Simulation summary

compound	space group	functional	computed bandgap [eV]
Ba8 Cr1 Nb7 O28	No. 8	HSE06	2.56
ordered K₀.₅Li₀.₅Te	No. 119	HSE06	1.12
F6 Mg1 Pb1	No. 148	HSE06	5.44
Al1 Mg8 O32 Sc15	No. 166	r2SCAN0	6.97